Crystal, Symmetry, Case, Method, Remark, Result
monoclinic Cs2Nd2(SeO3)(TeO3)I4, P2_1/m, -, HSE06, -, ρ 4.37 g/cc; energy relative to competing phases 22 meV per atom
half-Heusler ZrPdGe, -, carriers: holes, "a thermal average over PBEsol's bands (fitted to HSE06's, with spin-orbit coupling)", -, hole transport effective mass m*_σ from HSE06 bands 0.761 mₑ
tetragonal LiAl(CN2)2, I-42d, -, B3LYP, -, static dielectric constant ε_0 5.4
tetragonal TaBO4, I4_1/a, -, r2SCAN, -, heat of formation -2.72 eV per atom
orthorhombic Ba11InSb2As7, Iba2, -, Boltzmann equation in r²SCAN+rVV10, -, wave-like tunneling fraction of the lattice thermal conductivity at 300 K from r2SCAN with van der Waals corrections 42 %; mean relative phonon linewidth at 300 K (dispersion-corrected r2SCAN) 3.2 %
monoclinic lutetium copper tantalum oxide LuCu6Ta7O22, C2, temperature: 300, Boltzmann equation in the hybrid HSE06, -, Tr(κ_ph)/3 at 300 K at the HSE06 level 1.65 W/(m·K); mode-averaged phonon linewidth normalized by frequency at 300 K with the HSE06 hybrid functional 4.4 %; relative weight of the Wigner coherence term in κ_lat at 300 K (BTE with the HSE06 hybrid functional) 42.64 %
orthorhombic Pb2Sb2O7, Ima2, "temperature: 300, mass of: Pb, mass: 137.3", "Boltzmann equation in PET-MAD, on a structure that the potential relaxed and DFT didn't, with Pb's mass set to 137.3", -, "MLIP-BTE ⟨κ_l⟩ at 300 K with one element assigned a different mass 1.49 W/(m·K); maximum directional κ_lat at T = 300 K from the phonon BTE with an ML potential and an artificial mass for one element 1.58 W/(m·K); smallest principal value of the MLIP-based BTE lattice thermal conductivity tensor at 300 K with the mass of one element artificially altered 1.40 W/(m·K); lattice thermal conductivity anisotropy ratio κ_max/κ_min at 300 K (BTE, machine-learned potential, one element's mass changed) 1.13; average isotopically pure lattice thermal conductivity at 300 K (BTE, machine-learning potential, atomic mass of one element changed) 1.49 W/(m·K); phonon ⟨Γ/ω⟩ at 300 K (MLIP, BTE, modified mass for one element) 3.84 %"
orthorhombic Ge2Se, Cmmm, -, HSE06, -, heat of formation -0.13 eV per atom
monoclinic Cs2NaNiPd2RhTe6, C2/m, "temperature: 300, bands: hse06, carriers: holes, doping: 19", "AMSET without the carriers' screening of phonons (r²SCAN's bands fitted to HSE06's, with spin-orbit coupling)", -, "AMSET-predicted Seebeck coefficient α at n_h = 10¹⁹ cm⁻³ and T = 300 K 428 μV K⁻¹; (S²σ)_max for hole doping (AMSET, T = 300 K) 16.8 μW/(cm K²); maximum p-type power factor along the best axis at 300 K from AMSET 25.7 μW/(cm K²); best-to-worst-axis S²σ ratio at 300 K from AMSET, at the hole concentration that maximises the best-axis S²σ 2.1; ZT_max (p-type, T = 300 K, κ_ph assumed) 0.40"
rhombohedral MoBO3, R-3c, temperature: 300, r2SCAN, -, relative weight of four-phonon processes in the scattering of heat-conducting phonons at 300 K (r2SCAN Boltzmann transport) 3.1 %; cutoff MFP giving half of the total lattice thermal conductivity at 300 K by the BTE with the r2SCAN meta-GGA 79.4 nm; r2SCAN isotope effect P = (κ_pure − κ_nat)/κ_nat on the lattice thermal conductivity at 300 K 7.3 %
hexagonal barium magnesium molybdenum oxide BaMgMo3O8(10-11) slab, P6_3mc, -, r2SCAN, may be polar, surface energy 1.20 J/m²
hexagonal SrNb2CN2, P6_3/mmc, -, r2SCAN, -, heat of formation -1.01 eV per atom
rhombohedral As2Te, R-3, -, HSE06+D3, -, calculated band gap E_g 0.00 eV
orthorhombic bismuth titanium oxide Bi2TiO5, Pnma, carriers: electrons, "HSE06 with spin-orbit coupling where it matters, over all directions", -, CBM effective mass 0.72 mₑ
Cu3TaTe4, P-43m, -, r2SCAN, -, average volume per atom 26.5 Å^3/atom
hexagonal calcium hafnium boride CaHf3B8, P6/mmm, -, "a learned potential, at 300 K with vibrations, on a structure that the potential relaxed and DFT didn't", -, volume at 300 K from a machine-learned potential including vibrational effects 10.50 Å^3/atom
orthorhombic lanthanum bismuth oxide La2BiO2, Ibam, "temperature: 300, bands: hse06, doping: 20", r²SCAN's bands fitted to HSE06's (with spin-orbit coupling), -, "E_g used (HSE06+SOC, < 0 for band overlap) 0.19 eV"
monoclinic scandium titanium nitride ScTi3N3(001) slab, Cm, -, r2SCAN, -, surface energy 2.25 J/m²
chalcopyrite-type LiPN2, -, carriers: holes, "full matrix elements in PBEsol, on HSE06's bands", -, mobility of holes computed using the full matrix elements 52 cm2/V·s
ScZrV2O6, R3, -, r2SCAN, -, average volume per atom 11.3 Å^3/atom
cubic strontium tantalum vanadium oxide Sr4Ta3VO12(210) slab, Im-3m, -, r2SCAN, -, vacuum work function 2.21 eV
trigonal indium tungsten oxide In2WO4, P-3m1, -, "r²SCAN with independent particles and HSE06's gap, at long wavelengths", -, long-wavelength birefringence in the independent-particle approximation 0.099; static refractive index in the independent-particle approximation 2.17
tetragonal intermetallic GaBi, P4/nmm, -, r²SCAN+rVV10, -, B_0 43 GPa
orthorhombic molybdenum aluminum germanide Mo3Al2Ge4, C222, -, anisotropic Eliashberg theory in r²SCAN, -, Tc within anisotropic Migdal-Eliashberg theory at the r2SCAN level 0.7 K
monoclinic lithium tungsten oxide LiWO2, C2/c, -, r²SCAN+U, -, modulus of rigidity (G) 40 GPa; Young's modulus (Y) 106 GPa
monoclinic gadolinium tungsten oxide Gd2W2O9, P2_1/c, -, r2SCAN, the magnetic order is undecided, maximum on-site magnetic moment 6.87 Bohr magnetons; volume magnetization μ_0M 0.00 T; magnetic energy difference ΔE = E_other − E_FM (lowest-energy other order) -1 meV per magnetic atom
orthorhombic CoAsO4, Cmmm, -, r2SCAN, -, heat of formation -1.26 eV per atom
Mg3HgTe4, P-4m2, -, r²SCAN+rVV10, -, modulus of rigidity (G) 13 GPa; Young's modulus (Y) 35 GPa
monoclinic GaSi2PO2N4, P2_1, -, r2SCAN, -, average volume per atom 12.1 Å^3/atom
hexagonal lithium indium silicide LiInSi(10-10) slab, P6_3mc, -, r²SCAN+rVV10, -, surface energy 0.82 J/m²
rhombohedral SnP2S6, R3, -, r²SCAN+rVV10, -, average volume per atom 22.6 Å^3/atom
Na2ScInS4, R-3m, -, r2SCAN, -, heat of formation -1.56 eV per atom